DFT results

## low-density amorphous structure of InGaZnO4 at 4.75 grams per cubic centimetre, O atom (of a hydroxyl; neighbours In at 2.18 Å (which has 5 O), In at 2.26 Å (5 O), In at 2.28 Å (5 O); H at 0.999 Å; 1.0 Å from the defect) at interstitial H (charge +1; as a hydroxyl; nearest metals In at 2.5 Å, In at 2.5 Å, Zn at 2.6 Å, In at 2.7 Å and In at 2.7 Å), 1 eV broadening, energy scale calibrated to ZnO's measured peak
r²SCAN with a full core hole results
remark: not checked against measurements; a learned potential made the glass
peak cross-section of the O K-edge absorption (1st of 2 peaks): 0.81 Mb
peak cross-section of the O K-edge absorption (2nd of 2 peaks): 1.23 Mb